1. low-density a-InGaZnO<sub>4</sub> model with ρ = 5.24 g·cm⁻³, Zn atom (with a share of the trapped electrons; neighbours O at 1.94 and 2.07 Å; nearest metal Ga at 2.51 Å; 1.57 Å from the defect) at an O vacancy (charge 0; the missing O was bonded to 1 In, 1 Ga and 1 Zn; nearest metals Zn at 1.6 Å, Ga at 1.8 Å, In at 2.5 Å, Zn at 2.6 Å and In at 3.1 Å): LAK ΔSCF on r2SCAN geometries (remark: not checked against measurements; a learned potential made the glass) core-level Zn 2p binding-energy shift (relative to its element's mean in the defect-free film) 0.41 eV
2. amorphous 4:2:3 indium-gallium-zinc oxide, Zn atom (neighbours O at 1.93, 1.95, 2.02 and 2.05 Å; nearest metal In at 3.04 Å; 2.35 Å from the defect) at interstitial H (charge +1; as a hydroxyl; nearest metals Zn at 2.4 Å, Zn at 2.5 Å, Ga at 2.6 Å, In at 2.7 Å and In at 2.8 Å): r2SCAN ΔSCF (remark: not checked against measurements; a learned potential made the glass; without the cell's charged background, about 0.2 eV higher per unit of positive charge) core-level Zn 2p binding-energy shift (relative to its element's mean in the defect-free film) 0.30 eV
3. amorphous indium zinc oxide with an atomic In:Zn ratio of 1:1, Zn atom (neighbours O at 1.89, 1.91, 2.16 and 2.36 Å; H at 1.88 Å; nearest metal In at 3.17 Å; 1.86 Å from the defect) at an O vacancy holding one H (charge +1; as H on metal; the missing O was bonded to 1 In and 3 Zn; nearest metals Zn at 1.9 Å, In at 1.9 Å, Zn at 2.1 Å, Zn at 2.6 Å and Zn at 3.3 Å): r2SCAN ΔSCF (remark: not checked against measurements; a learned potential made the glass; without the cell's charged background, about 0.2 eV higher per unit of positive charge) core-level Zn 2p binding-energy shift (relative to its element's mean in the defect-free film) 0.26 eV
4. amorphous In-Ga-Zn oxide (In:Ga:Zn = 5:1:6), metal with a share of the trapped electrons at an O vacancy holding one H (charge -1; with two electrons trapped on metals): r2SCAN ΔSCF (remark: not checked against measurements; a learned potential made the glass; without the cell's charged background, about 0.2 eV higher per unit of positive charge; most sites may ionize in a larger cell; most sites are probably less stable than at charge +1) core-level Zn 2p binding-energy shift (relative to its element's mean in the defect-free film, mean over 5 sites where that is Zn) -0.25 eV, core-level Zn 2p binding-energy shift (relative to its element's mean in the defect-free film, lowest of 5 sites where that is Zn) -0.50 eV, core-level Zn 2p binding-energy shift (relative to its element's mean in the defect-free film, highest of 5 sites where that is Zn) 0.00 eV
5. amorphous 1:3:2 indium-gallium-zinc oxide, Zn atom (neighbours O at 2.00, 2.00, 2.04, 2.13 and 2.31 Å; nearest metal Ga at 2.92 Å), no defects, quench #1: HSE06 ΔSCF on r2SCAN geometries (remark: not checked against measurements; a learned potential made the glass) core-level Zn 2p binding-energy shift (relative to its element's mean in the defect-free film) 0.01 eV
6. amorphous In-Ga-Zn oxide (In:Ga:Zn = 1:3:6), Zn atom (neighbours O at 1.94, 2.05, 2.09, 2.16 and 2.20 Å; nearest metal Zn at 2.75 Å), defect-free, quenched sample 2: r2SCAN ΔSCF (remark: not checked against measurements; a learned potential made the glass) core-level Zn 2p binding-energy shift (relative to its element's mean in the defect-free film) 0.00 eV
7. amorphous 2:1:1 indium-gallium-zinc oxide, Zn atom (with a share of the trapped electrons; neighbours O at 1.92 and 1.95 Å; nearest metal Ga at 2.45 Å; 1.55 Å from the defect) at an O vacancy (charge 0; the missing O was bonded to 1 In, 1 Ga and 1 Zn; nearest metals Zn at 1.5 Å, Ga at 1.7 Å, In at 2.1 Å, Ga at 2.9 Å and Zn at 3.5 Å): LAK ΔSCF on r2SCAN geometries (remark: not checked against measurements; a learned potential made the glass) core-level Zn 2p binding-energy shift (relative to its element's mean in the defect-free film) 0.48 eV
8. amorphous 5:1:3 indium-gallium-zinc oxide, metal atom (of those within 4 Å) whose 1s level changes most at an O vacancy (charge +2): LAK ΔSCF on r2SCAN geometries (remark: not checked against measurements; a learned potential made the glass; without the cell's charged background, about 0.2 eV higher per unit of positive charge; most sites include a lasting rearrangement of the glass) core-level Zn 2p binding-energy shift (relative to its element's mean in the defect-free film, mean over 6 sites where that is Zn) 0.68 eV, core-level Zn 2p binding-energy shift (relative to its element's mean in the defect-free film, lowest of 6 sites where that is Zn) -0.15 eV, core-level Zn 2p binding-energy shift (relative to its element's mean in the defect-free film, highest of 6 sites where that is Zn) 1.22 eV